Calculated properties

| Crystal | System | Theory | Remark | Result |
|---|---|---|---|---|
| non-crystalline InGaZnO4 formed by cooling at 270 kelvin per picosecond | metal with a share of the trapped electrons at interstitial H (charge -1; with two electrons trapped on metals) | r2SCAN ΔSCF | not checked against measurements; a learned potential made the glass; some sites may ionize in a larger cell; some sites aren't minima in HSE06; some sites include a lasting rearrangement of the glass; most sites are probably less stable than at charge +1 | scatter (1σ) of the core-level In 3d binding-energy shift (over 38 sites where that is In) 0.26 eV |
| a-In-Zn-O (cation ratio In:Zn = 2:1) | nearest metal to an H on metal at interstitial H (charge -1) | HSE06 ΔSCF on r2SCAN geometries | not checked against measurements; a learned potential made the glass; some sites aren't minima in HSE06; some sites include a lasting rearrangement of the glass; most sites probably have a lower form | scatter (1σ) of the core-level In 3d binding-energy shift (over 17 sites where that is In) 0.19 eV |
| amorphous 5:1:6 indium-gallium-zinc oxide | metal with a share of the trapped electrons at an O vacancy holding one H (charge -1; with two electrons trapped on metals) | r2SCAN ΔSCF | not checked against measurements; a learned potential made the glass; most sites may ionize in a larger cell; some sites aren't minima in HSE06; some sites include a lasting rearrangement of the glass; most sites are probably less stable than at charge +1 | scatter (1σ) of the core-level In 3d binding-energy shift (over 29 sites where that is In) 0.28 eV |
| amorphous 3:1:1 indium-gallium-zinc oxide | metal with a share of the trapped electrons at interstitial H (charge -1; with two electrons trapped on metals) | r2SCAN ΔSCF | not checked against measurements; a learned potential made the glass; most sites may ionize in a larger cell; some sites aren't minima in HSE06; most sites include a lasting rearrangement of the glass; most sites are probably less stable than at charge +1 | scatter (1σ) of the core-level In 3d binding-energy shift (over 38 sites where that is In) 0.25 eV |